With r2SCAN, we obtain for half-Heusler BiLuNi a peak electromechanical coupling k² of the shear thickness mode of 0.6 %, a maximum effective transverse piezoelectric coefficient e31,f of 0.29 C/m2 and a maximum thin-film energy harvesting figure of merit of 0.4 GPa.

Calculations on BaPd(IO3)4 in P1 with r2SCAN yield a peak electromechanical coupling k² of the shear thickness mode of 19.6 %, a maximum effective transverse piezoelectric coefficient e31,f of 0.67 C/m2 and a maximum thin-film energy harvesting figure of merit of 5.4 GPa.

With r2SCAN, we obtain for zincblende MgS a peak electromechanical coupling k² of the shear thickness mode of 4.9 %, a maximum effective transverse piezoelectric coefficient e31,f of 0.31 C/m2 and a maximum thin-film energy harvesting figure of merit of 1.7 GPa.

With r2SCAN+U and HSE06, we obtain for cubic nickel iodine boracite (B7INi3O13) a peak electromechanical coupling k² of the shear thickness mode of 30.9 %, a maximum effective transverse piezoelectric coefficient e31,f of 3.47 C/m2 and a maximum thin-film energy harvesting figure of merit of 48.3 GPa.

Calculations on HSeY in P-6m2 with r2SCAN yield a peak electromechanical coupling k² of the shear thickness mode of 1.2 %, a maximum effective transverse piezoelectric coefficient e31,f of 0.38 C/m2 and a maximum thin-film energy harvesting figure of merit of 1.3 GPa.

With r2SCAN+rVV10 and r2SCAN, we obtain for Cd2HgTe3 in Cc a peak electromechanical coupling k² of the shear thickness mode of 0.4 %, a maximum effective transverse piezoelectric coefficient e31,f of 0.10 C/m2 and a maximum thin-film energy harvesting figure of merit of 0.1 GPa.

With r2SCAN, we obtain for half-Heusler ErPtSb a peak electromechanical coupling k² of the shear thickness mode of 1.2 %, a maximum effective transverse piezoelectric coefficient e31,f of 0.40 C/m2 and a maximum thin-film energy harvesting figure of merit of 0.9 GPa.

Calculations on Br7Nb3S in P3m1 with r2SCAN+rVV10 and r2SCAN yield a peak electromechanical coupling k² of the shear thickness mode of 1.9 %, a maximum effective transverse piezoelectric coefficient e31,f of 0.17 C/m2 and a maximum thin-film energy harvesting figure of merit of 0.4 GPa.